Task: estimate the transition-state theory on RPBE//r²SCAN+rVV10 result for the reaction O-Zr(NMe2)3* + O3 → O-Zr(NMe2)2(NMeCH2-OOOH)* (oxidant's insertion; following O-H* + Zr(NMe2)4 → O-Zr(NMe2)3* + HNMe2; the grafted Zr is bonded to one O and one OH of the surface) on hydroxylated α-cristobalite SiO2(101) with 4.9 single silanols per nm² (1.63 nm² cell) (remark: not checked against measurements; a higher saddle may lie on the way; a lower path may exist; a spin crossing wasn't calculated; an electron probably moves on adsorption; its electronic state is in doubt; one determinant describes ozone poorly; other bonds change too; the starting surface has a lower form; the surface has already gained unpaired spins).
Answer: common logarithm of the rate constant in s⁻¹ for the adsorbed reactant to cross the barrier at 100 °C 5.0, common logarithm of the rate constant in s⁻¹ for the adsorbed reactant to cross the barrier at 200 °C 6.8, common logarithm of the rate constant in s⁻¹ for the adsorbed reactant to cross the barrier at 300 °C 7.9 and common logarithm of the rate constant in s⁻¹ for the adsorbed reactant to cross the barrier at 400 °C 8.7